First-principles data

* hexagonal IrAuO2 (P63/mmc): SevenNet-l3i5 (machine-learned potential) single-crystal elastic constant C44 28.99 GPa, isotropic Poisson ratio (VRH) 0.419, longitudinal sound velocity v_l (polycrystalline) 4.412 km/s, transverse elastic wave velocity in the polycrystal 1.649 km/s, elastic-constant Debye temperature T_D 231.6 K
* cubic GaAgSrCa (F-43m): PBEsol single-crystal elastic constant C44 26.31 GPa, polarization-averaged intraband plasma energy 4.642 eV, ρ × λ (directional average) 13.29 10⁻¹⁶ Ω m², isotropic Poisson ratio (VRH) 0.294, longitudinal sound velocity v_l (polycrystalline) 3.571 km/s, transverse elastic wave velocity in the polycrystal 1.929 km/s
* tetragonal Pt3Ti5 (P-4m2): EAM (force field) single-crystal elastic constant C44 19.31 GPa, isotropic Poisson ratio (VRH) 0.399, longitudinal sound velocity v_l (polycrystalline) 4.394 km/s, transverse elastic wave velocity in the polycrystal 1.802 km/s, elastic-constant Debye temperature T_D 237.3 K
* CdBe6S7 (R3m): SevenNet-0 (machine-learned potential) single-crystal elastic constant C44 28.51 GPa, isotropic Poisson ratio (VRH) 0.309, longitudinal sound velocity v_l (polycrystalline) 6.785 km/s, transverse elastic wave velocity in the polycrystal 3.566 km/s, elastic-constant Debye temperature T_D 473.5 K
* tetragonal Pb3BaO4 (I4mm): MACE-MPA-0 (machine-learned potential) (remark: doubtful: the cell is unstable against strain in DFT) single-crystal elastic constant C44 5.88 GPa, isotropic Poisson ratio (VRH) 0.370, longitudinal sound velocity v_l (polycrystalline) 2.356 km/s, transverse elastic wave velocity in the polycrystal 1.069 km/s, elastic-constant Debye temperature T_D 125.2 K
* cubic Zn3MgSe4 (P-43m): WC single-crystal elastic constant C44 29.48 GPa, isotropic Poisson ratio (VRH) 0.321, longitudinal sound velocity v_l (polycrystalline) 4.141 km/s, transverse elastic wave velocity in the polycrystal 2.127 km/s, elastic-constant Debye temperature T_D 246.0 K
* rhombohedral SnPbSSe (R3m): PBEsol single-crystal elastic constant C44 50.39 GPa, isotropic Poisson ratio (VRH) 0.263, longitudinal sound velocity v_l (polycrystalline) 3.781 km/s, transverse elastic wave velocity in the polycrystal 2.144 km/s, elastic-constant Debye temperature T_D 239.6 K
* cubic GaCoHfMg (F-43m): PBEsol single-crystal elastic constant C44 73.19 GPa, isotropic Poisson ratio (VRH) 0.327, longitudinal sound velocity v_l (polycrystalline) 4.569 km/s, transverse elastic wave velocity in the polycrystal 2.316 km/s, elastic-constant Debye temperature T_D 310.1 K
* hexagonal Mo6Ge2P (P-62m): PET-OMat-S (machine-learned potential) single-crystal elastic constant C44 112.8 GPa, isotropic Poisson ratio (VRH) 0.330, longitudinal sound velocity v_l (polycrystalline) 6.020 km/s, transverse elastic wave velocity in the polycrystal 3.030 km/s, elastic-constant Debye temperature T_D 410.4 K
* tetragonal CuLa2LiO2S2 (P-4m2): SevenNet-0 (machine-learned potential) single-crystal elastic constant C44 32.75 GPa, isotropic Poisson ratio (VRH) 0.287, longitudinal sound velocity v_l (polycrystalline) 4.830 km/s, transverse elastic wave velocity in the polycrystal 2.642 km/s, elastic-constant Debye temperature T_D 339.1 K
* cubic OsScNaH6 (F-43m): PBEsol single-crystal elastic constant C44 49.29 GPa, isotropic Poisson ratio (VRH) 0.235, longitudinal sound velocity v_l (polycrystalline) 5.067 km/s, transverse elastic wave velocity in the polycrystal 2.982 km/s, elastic-constant Debye temperature T_D 483.4 K
* trigonal Zn4STe3 (P3m1): PET-OMat-S (machine-learned potential) single-crystal elastic constant C44 18.44 GPa, isotropic Poisson ratio (VRH) 0.294, longitudinal sound velocity v_l (polycrystalline) 3.801 km/s, transverse elastic wave velocity in the polycrystal 2.052 km/s, elastic-constant Debye temperature T_D 226.8 K
* rhombohedral YNaSSe (R3m): PET-OMAD-S+D3(BJ) (machine-learned potential) single-crystal elastic constant C44 29.20 GPa, isotropic Poisson ratio (VRH) 0.244, longitudinal sound velocity v_l (polycrystalline) 4.667 km/s, transverse elastic wave velocity in the polycrystal 2.714 km/s, elastic-constant Debye temperature T_D 318.2 K
* trigonal Zn2Cd3MgSe6 (P3m1): PET-MAD-S 1.6 (machine-learned potential) single-crystal elastic constant C44 15.60 GPa, isotropic Poisson ratio (VRH) 0.338, longitudinal sound velocity v_l (polycrystalline) 3.865 km/s, transverse elastic wave velocity in the polycrystal 1.911 km/s, elastic-constant Debye temperature T_D 214.6 K
* MnBeGeSiAs4 (I-4): SevenNet-l3i5 (machine-learned potential) single-crystal elastic constant C44 28.27 GPa, highest phonon frequency at q = 0 for the cell used in the calculation 404.0 cm-1, formation energy referenced to the I-4 phases of Be2GeSiAs4 and Mn2GeSiAs4 20.82 meV atom⁻¹, isotropic Poisson ratio (VRH) 0.352, longitudinal sound velocity v_l (polycrystalline) 4.739 km/s, transverse elastic wave velocity in the polycrystal 2.261 km/s
* tetragonal YCaS2 (P4/mmm): PET-OMAD-S (machine-learned potential) single-crystal elastic constant C44 29.07 GPa, isotropic Poisson ratio (VRH) 0.267, longitudinal sound velocity v_l (polycrystalline) 5.968 km/s, transverse elastic wave velocity in the polycrystal 3.365 km/s, elastic-constant Debye temperature T_D 404.2 K
* HfTiNbPd (P4mm): SevenNet-0 (machine-learned potential) (remark: doubtful: it relaxed to a cell whose proportions differ from the given one's by over 8%) single-crystal elastic constant C44 17.78 GPa, isotropic Poisson ratio (VRH) 0.445, longitudinal sound velocity v_l (polycrystalline) 4.214 km/s, transverse elastic wave velocity in the polycrystal 1.328 km/s, elastic-constant Debye temperature T_D 172.0 K
* trigonal Al2Zn2MgSr (P-3m1): MACE-MPA-0 (machine-learned potential) single-crystal elastic constant C44 23.67 GPa, isotropic Poisson ratio (VRH) 0.257, longitudinal sound velocity v_l (polycrystalline) 4.808 km/s, transverse elastic wave velocity in the polycrystal 2.748 km/s, elastic-constant Debye temperature T_D 326.2 K
* tetragonal AlMgBa (I4/mmm): PET-OMAD-S (machine-learned potential) single-crystal elastic constant C44 9.28 GPa, isotropic Poisson ratio (VRH) 0.263, longitudinal sound velocity v_l (polycrystalline) 3.565 km/s, transverse elastic wave velocity in the polycrystal 2.023 km/s, elastic-constant Debye temperature T_D 213.6 K
* tetragonal Cd4BeTe5 (I-4): PET-OMat-S (machine-learned potential) single-crystal elastic constant C44 22.44 GPa, isotropic Poisson ratio (VRH) 0.311, longitudinal sound velocity v_l (polycrystalline) 3.308 km/s, transverse elastic wave velocity in the polycrystal 1.732 km/s, elastic-constant Debye temperature T_D 179.8 K
* cubic WNb3 (Fm-3m): PBEsol single-crystal elastic constant C44 32.18 GPa, polarization-averaged intraband plasma energy 8.734 eV, ρ × λ (directional average) 4.829 10⁻¹⁶ Ω m², isotropic Poisson ratio (VRH) 0.400, longitudinal sound velocity v_l (polycrystalline) 4.929 km/s, transverse elastic wave velocity in the polycrystal 2.015 km/s
* rhombohedral RhNa2CsCl6 (R-3): MACE-MPA-0 (machine-learned potential) single-crystal elastic constant C44 5.61 GPa, isotropic Poisson ratio (VRH) 0.284, longitudinal sound velocity v_l (polycrystalline) 3.140 km/s, transverse elastic wave velocity in the polycrystal 1.725 km/s, elastic-constant Debye temperature T_D 179.6 K
* AgMgSn (I4mm): HSE06 (remark: doubtful: it relaxed to a cell whose proportions differ from the given one's by over 8%) single-crystal elastic constant C44 -3.94 GPa
* hexagonal Ni6TiHf (P-6m2): PET-OMat-S (machine-learned potential) single-crystal elastic constant C44 68.78 GPa, isotropic Poisson ratio (VRH) 0.313, longitudinal sound velocity v_l (polycrystalline) 5.519 km/s, transverse elastic wave velocity in the polycrystal 2.882 km/s, elastic-constant Debye temperature T_D 416.1 K
* BaCaAuSb (F-43m): WC single-crystal elastic constant C44 8.89 GPa, isotropic Poisson ratio (VRH) 0.350, longitudinal sound velocity v_l (polycrystalline) 2.995 km/s, transverse elastic wave velocity in the polycrystal 1.440 km/s, elastic-constant Debye temperature T_D 155.6 K
* tetragonal Ga3CuAs2Se2 (P-4m2): PBEsol single-crystal elastic constant C44 45.21 GPa, isotropic Poisson ratio (VRH) 0.284, longitudinal sound velocity v_l (polycrystalline) 4.594 km/s, transverse elastic wave velocity in the polycrystal 2.523 km/s, elastic-constant Debye temperature T_D 298.1 K
* tetragonal Pd2SrSiAs (I4mm): SevenNet-0 (machine-learned potential) single-crystal elastic constant C44 28.81 GPa, isotropic Poisson ratio (VRH) 0.369, longitudinal sound velocity v_l (polycrystalline) 4.386 km/s, transverse elastic wave velocity in the polycrystal 1.997 km/s, elastic-constant Debye temperature T_D 249.1 K
* rhombohedral Mg2SbN (R-3m): PET-OMat-S (machine-learned potential) single-crystal elastic constant C44 27.99 GPa, isotropic Poisson ratio (VRH) 0.231, longitudinal sound velocity v_l (polycrystalline) 5.255 km/s, transverse elastic wave velocity in the polycrystal 3.109 km/s, elastic-constant Debye temperature T_D 397.7 K
* tetragonal HfCo2Si2 (I4/mmm): PET-OMAD-S (machine-learned potential) single-crystal elastic constant C44 111.3 GPa, isotropic Poisson ratio (VRH) 0.268, longitudinal sound velocity v_l (polycrystalline) 6.020 km/s, transverse elastic wave velocity in the polycrystal 3.388 km/s, elastic-constant Debye temperature T_D 477.6 K
* rhombohedral BiMgBaBr (R-3m): PET-OMAD-S (machine-learned potential) single-crystal elastic constant C44 19.96 GPa, isotropic Poisson ratio (VRH) 0.279, longitudinal sound velocity v_l (polycrystalline) 3.033 km/s, transverse elastic wave velocity in the polycrystal 1.679 km/s, elastic-constant Debye temperature T_D 170.6 K
* hexagonal InZr5 (P-62m): PET-OMat-S (machine-learned potential) single-crystal elastic constant C44 37.63 GPa, isotropic Poisson ratio (VRH) 0.293, longitudinal sound velocity v_l (polycrystalline) 4.647 km/s, transverse elastic wave velocity in the polycrystal 2.516 km/s, elastic-constant Debye temperature T_D 293.9 K
* hexagonal Ag2Au3Ba (P6/mmm): MACE-MPA-0 (machine-learned potential) single-crystal elastic constant C44 21.45 GPa, isotropic Poisson ratio (VRH) 0.351, longitudinal sound velocity v_l (polycrystalline) 2.836 km/s, transverse elastic wave velocity in the polycrystal 1.357 km/s, elastic-constant Debye temperature T_D 159.7 K